First-principles data

Compound	Symmetry	Case	Theory	Result
MoTe2	-	Re substituting for Mo in a sheet, 8.33% Re	LDA	theoretical largest gap near E_F 1.041 eV; theoretical energy separation between the highest filled and lowest empty states 0.000 eV
rhombohedral ordered In0.5Ga0.5As0.5Sb0.5	R3m	titanium at the indium position, on 1 of 7 sublattice sites	PBE	ΔE_sub 0.47 eV